{"compound": "titanium disilicide (TiSi2)", "space_group": "Fddd, No. 70", "system": "vacancy-assisted osmium migration, Ti-substitutional, in a pair with V_Ti, axes chosen so that c > b > a, rich limits at Δμi = 0 or zero vacancy formation energy, whichever is reached first, without other compounds", "method": "RPBE on r²SCAN geometries", "remark": "the same calculation in r2SCAN missed its lab check; diffusion in real samples may be far faster", "activation energy for diffusion including vacancy formation in the titanium-rich limit [eV]": 7.59, "activation energy for diffusion including vacancy formation in the silicon-rich limit [eV]": 6.04}
{"compound": "Ge(001)-(2×1) with all other surface sites capped by Cl", "system": "reaction I* + H* → HI(g) (recombinative desorption) at the two atoms of one dimer (Ge-I and Ge-H), in-plane supercell area 2.56 nm²", "method": "r²SCAN+rVV10", "remark": "this method missed its lab check on barriers; the saddle covers only part of the step", "activation barrier [eV]": 1.55, "reverse reaction barrier relative to the adsorbed product state [eV]": 0.22, "Ea,overall incl. desorption (largest energy increase from any state to a later one) [eV]": 2.29}
{"compound": "an O vacancy near the interface of amorphous Al2O3 on ZnO(11-20)", "system": "3.5 Å into the amorphous Al2O3 from interface 2, at a site bonded to 3 Al, Fermi level at the VBM of ZnO, against O2 molecules", "method": "HISS", "remark": "one site in one model; a nearby site is lower; a lower state of another sort isn't counted; not converged with the cell's size; a lower structure may be missing; not checked against measurements", "formation energy of the defect with charge q = +2 [eV]": -0.57}
{"compound": "amorphous In-Ga mixed oxide with a molar In-to-Ga ratio of 1:5", "system": "nearest metal to an H on metal at an O vacancy holding one H (charge -1; with two electrons trapped on metals)", "method": "r²SCAN ΔSCF", "remark": "not checked against measurements; a learned potential made the glass; some sites may ionize in a larger cell; some sites include a lasting rearrangement of the glass; most sites are probably less stable than at charge +1", "1σ scatter in ΔEB(Ga 2p) over 22 sites where the atom is Ga [eV]": 0.36}
{"compound": "the reaction IrF6* → IrF5* + F* on Ir(211) precovered with 3.7 Al per nm²", "system": "1.09 nm² cell", "method": "harmonic transition-state theory on rev-vdW-DF2", "remark": "this method missed its lab check on clean surfaces' barriers; the surface itself rearranges; it may split as it lands; may be too fast, as any rise to the separated fragments isn't counted", "log₁₀ of the forward rate constant kf (s⁻¹) at 200 °C": 12.3, "log₁₀ of the forward rate constant kf (s⁻¹) at 300 °C": 12.3, "log₁₀ of the forward rate constant kf (s⁻¹) at 400 °C": 12.3}
{"compound": "the third transition state in the aqueous cleavage of the Si-O bond of SiF3-OGa(OH)2(H2O) (a cluster model of a silicate of Ga) by water (helped by H3PO4)", "system": "3 further explicit waters, etchant at 1 mol/L, associative path; at this point: Si-O breaks and H transfer", "method": "B3LYP-D4/C-PCM", "remark": "the vibrations don't confirm a saddle", "Si–O_LG distance (LG: leaving group) [Å]": 2.345, "imaginary frequency magnitude [cm⁻¹]": 24}
{"compound": "gallium arsenide (GaAs)", "space_group": "F-43m, No. 216", "system": "ordered alloy with boron at a site fraction x = 1/8 on the gallium sublattice, cell formula Ga7BAs8, SG F-43m, charge 0, tensile axis [111], other σij = 0", "method": "r²SCAN", "remark": "the structure may change to another form before the highest stress", "ΔV/V0 at 22.5% tensile strain [%]": 18.9}
{"compound": "diamond(111), with one H on each top C atom, after replacing 13.7 H per nm² by Cl", "system": "removal of one surface atom as CCl2(g), 0.88 nm² slab cell", "method": "HSE06//r²SCAN+rVV10", "remark": "not checked against measurements; an upper bound; this coverage is unstable against its neighbours, or a lower structure was missed", "removal energy of the most easily removed site found, with surface species providing any ligands [eV]": 3.67}